## gaseous GaMe2(thf), name: dimethyl(tetrahydrofuran)gallium
ωB97M-V//ωB97X-D3(BJ) results
remark: not checked against measurements
adiabatic ionization energy: 4.58 eV

## amorphous In-Zn oxide (In:Zn = 1:5), O atom (neighbours Zn at 2.00 Å (which has 5 O), Zn at 2.01 Å (4 O), In at 2.03 Å (4 O), Zn at 2.08 Å (4 O)), defect-free, quenched sample 6
r2SCAN meta-GGA results
remark: not checked against measurements; a learned potential made the glass
initial-state O 1s binding-energy shift (relative to its element's mean in the defect-free film): 0.07 eV

## WSe2 [P63/mmc], 2H polytype, in shear on (10-10) along [-12-10], other stresses relaxed
r2SCAN+rVV10 results
strain energy (at 1.4% shear strain): 1.0 meV/atom
strain energy (at 3.5% shear strain): 6.3 meV/atom
strain energy (at 7% shear strain): 24.7 meV/atom
strain energy (at 10.5% shear strain): 53.8 meV/atom
strain energy (at 14% shear strain): 91.4 meV/atom
strain energy (at 17.5% shear strain): 134.9 meV/atom

## amorphous In-Ga-Zn oxide (In:Ga:Zn = 1:3:6), O atom (of a hydroxyl; neighbours Ga at 1.92 Å (which has 3 O), Zn at 2.09 Å (4 O), Zn at 2.11 Å (4 O); H at 0.984 Å; 0.98 Å from the defect) at an O vacancy holding two H (charge +2; as one H on metal and a hydroxyl; the missing O was bonded to 1 Ga and 3 Zn; nearest metals Ga at 1.6 Å, Zn at 2.1 Å, Zn at 2.1 Å, Zn at 2.6 Å and In at 3.4 Å)
LAK ΔSCF on r2SCAN geometries results
remark: a learned potential made the glass; without the cell's charged background, about 0.2 eV higher per unit of positive charge
core-level O 1s binding-energy shift (relative to its element's mean in the defect-free film): 2.22 eV